DFT results

crystal & symmetry & system & method & remark & result \\
\hline
decomposition of adsorbed CHC(O)CCHCHC to adsorbed CCHCHCCO and adsorbed CH on the Rh(211) surface & - & - & harmonic transition-state theory on RPBE//rev-vdW-DF2 & - & log10 of the forward rate constant in s⁻¹ at 200 °C 6.5; log10 of the forward rate constant in s⁻¹ at 300 °C 7.7; log10 of the forward rate constant in s⁻¹ at 400 °C 8.7; log10 of the site-normalized backward rate constant in s⁻¹ at unit coverages, 300 °C 2.6 \\
LaF3(0001) & - & ligand transfer F* + TiCl4 → Cl* + TiFCl3, which hands Cl to a top La atom (originally bonded to 9 F), 1.33 nm² cell & rev-vdW-DF2//r2SCAN+rVV10 & not checked against measurements & initial-state adsorption energy E$_{ads}$ (negative values indicate binding) -0.99 eV \\
monoclinic hafnium dioxide & - & substitutional sulfur on the oxygen site paired with the oxygen self-interstitial ($\mathrm{S_{O}}$–$\mathrm{O_{i}}$), charge -2, on the O site with 3 Hf at 2.04 to 2.14 Å, atom: Hf with 6 O at 2.11 to 2.19 Å and 1 S at 2.42 Å, 2.3 Å from the defect & PBEsol ΔSCF on r2SCAN geometries & such values missed their lab check, which had only other elements; the frozen core may make Hf's shifts 10 to 20% too large & change in hafnium 4f binding energy from its perfect-crystal value -0.52 eV \\
Mg-Ti co-doped h-BN-like AlN (12.5% Mg, 12.5% Ti of cation sites), constrained to be planar & - & σ = 0, single SQS configuration, Al$_{36}$Mg$_{6}$Ti$_{6}$N$_{48}$ & LDA & not checked against measurements & energy difference from the wurtzite phase, E − E$_{wurtzite}$ 56.8 meV per formula unit \\
diamond cubic elemental silicon & - & interstitial hydrogen atom ($\mathrm{H_{i}}$) & DD-RSH-CAM & this method missed its lab check & transition level (-1/+1) above E$_{v}$ 0.76 eV; transition level (-1/+1) below E$_{c}$ 0.33 eV \\
4H-SiC & P63mc & interstitial Fe, net spin 1 μB at charge -1 and 0 μB at charge -2 & DD-r2SCAN & such barriers missed their lab check, and real ones can be far lower & electron capture barrier E$_{b}$ (classical, CCD, initial charge state q = -1) 0.01 eV; Marcus-theory energy barrier to electron capture, initial charge -1 0.00 eV \\
AlH$_{2}$I(ads) → AlHI(ads) + H(ads) on RhAl(110) with mixed Al/Rh termination & - & - & RPBE//rev-vdW-DF2 & this method puts whole depositions too far uphill; a bond is so stretched that an adsorbate may be little more than its pieces & reaction energy for separately adsorbed reactants and products -0.16 eV \\
gas-phase ion-pair formation e⁻ + 1-C4H8 → CH3CHCHCH2⁺ + H⁻ + e⁻ & - & parent molecule: 1-butene & ωB97M-V//ωB97X-D3(BJ) & not checked against measurements & thermochemical threshold E$_{th}$(0 K) 10.10 eV \\
bixbyite indium sesquioxide & - & substitutional nitrogen on the oxygen site ($\mathrm{N_{O}}$), charge 0, spin 1/2, about C1 symmetry, nucleus: O with 4 In at 2.17 to 2.21 Å, 2.84 Å from the atom with the most spin & HSE06 & - & isotropic ¹⁷O hyperfine constant A$_{iso}$ -10.4 MHz; ¹⁷O dipolar hyperfine coupling T (A∥ = a$_{iso}$ + 2T) -6.34 MHz; electric quadrupole interaction constant eQV_zz/h of O-17 0.96 MHz; η$_{EFG}$ 0.06; spin density integrated over the atom's Voronoi cell 0.035 electrons; PAW-sphere s spin population of the atom 0.002 electrons \\
step in which adsorbed CH$_{2}$CCHCCH and adsorbed O react to give adsorbed CHCCHCCH and adsorbed OH on Mo(321) & - & - & harmonic transition-state theory on rev-vdW-DF2 & this method missed its lab check on barriers & log10 k$_{fwd}$ (s⁻¹ per site, unit coverages) at 200 °C 2.8; log10 k$_{fwd}$ (s⁻¹ per site, unit coverages) at 300 °C 4.5; log10 k$_{fwd}$ (s⁻¹ per site, unit coverages) at 400 °C 5.7; log10 of the site-normalized backward rate constant in s⁻¹ at unit coverages, 300 °C 6.9 \\
beta-Ga2O3 & C2/m & vacancy of O next to a vacancy of O, on the O site with 3 Ga neighbours at a mean 1.87 Å and the O site with 3 Ga neighbours at a mean 1.87 Å, net spin 1 μB at charge +1 and 0 μB at charge 0, in a metastable form at charge +1 & r2SCAN & one charge is never the lowest (negative U); such values missed their lab check & E$_{rel}$ (q = +1, from the q = 0 geometry) 0.92 eV; mean number of phonons emitted (Huang–Rhys factor) on relaxing in charge state +1 from the charge 0 geometry 29; energy of the effective phonon mode at charge +1, 1D configuration coordinate for the +1/0 transition 24 meV; E$_{rel}$ (q = 0, from the q = +1 geometry) 1.28 eV; mean number of phonons emitted (Huang–Rhys factor) on relaxing in charge state 0 from the charge +1 geometry 35; energy of the effective phonon mode at charge 0, 1D configuration coordinate for the +1/0 transition 31 meV \\
amorphous indium-zinc oxide (1:1 In:Zn) & - & In atom (bonded to 7 O; to 6 O without the defect; 2.81 Å from the defect) at interstitial H (charge -1; as a hydroxyl; nearest metals Zn at 2.4 Å, Zn at 2.5 Å, In at 2.5 Å, In at 2.6 Å and In at 2.7 Å) & r2SCAN & not checked against measurements; a learned potential made the glass; it may ionize in a larger cell; metals trap two of the electrons, and in HSE06 such forms are almost never as stable as charge +1; includes a lasting rearrangement of the glass; without the cell's charged background, about 0.2 eV higher per unit of positive charge; with the core hole its sign may differ & initial-state In 1s binding energy relative to the average for indium in the defect-free film -0.08 eV; initial-state In 1s core-level shift (CLS) from the same atom's binding energy in the pristine structure -0.22 eV \\